RPBE predicts that tetragonal MoSi2 [No. 139] (C11b structure, in biaxial tension in (001), equal strains in the plane, free along its normal) (remark: not checked against measurements) has a biaxial σ_ideal (true stress, first peak) of 31.3 GPa and a biaxial engineering strain at peak stress of 14 %. RPBE predicts that GaN [P63mc] (wurtzite structure, in biaxial tension in (11-20), equal strains in the plane, free along its normal) (remark: not checked against measurements; in r2SCAN an instability sets in before the peak) has a biaxial σ_ideal (true stress, first peak) of 27.1 GPa and a biaxial engineering strain at peak stress of 14 %. PBEsol gives trigonal SiO2 [No. 152] (α-quartz structure, in biaxial tension in (11-20), equal strains in the plane, free along its normal) (remark: not checked against measurements; in r2SCAN an instability sets in before the peak; the crystal gives way abruptly) a biaxial σ_ideal (true stress, first peak) of 40.2 GPa and a biaxial engineering strain at peak stress of 26 %. RPBE gives RuAl [Pm-3m] (in biaxial tension in (110), equal strains in the plane, free along its normal) (remark: not checked against measurements; in r2SCAN an instability sets in before the peak) a biaxial σ_ideal (true stress, first peak) of 20.9 GPa and a biaxial engineering strain at peak stress of 11.1 %. RPBE predicts that InP [F-43m] (in biaxial tension in (100), equal strains in the plane, free along its normal) (remark: not checked against measurements) has a biaxial σ_ideal (true stress, first peak) of 9.67 GPa and a biaxial engineering strain at peak stress of 22 %. RPBE predicts that hexagonal Si3N4 [No. 176] (β-Si3N4-type structure, in biaxial tension in (10-10), equal strains in the plane, free along its normal) (remark: not checked against measurements; the crystal gives way abruptly) has a biaxial σ_ideal (true stress, first peak) of 38.1 GPa and a biaxial engineering strain at peak stress of 13 %. r²SCAN predicts that TaN [P-6m2] (WC-type structure, in biaxial tension in (0001), equal strains in the plane, free along its normal) (remark: not checked against measurements; in r2SCAN an instability sets in before the peak) has a biaxial σ_ideal (true stress, first peak) of 69.5 GPa, a biaxial engineering strain at peak stress of 22 % and a ratio of theoretical strength to biaxial modulus (σ_th/M) of 0.083.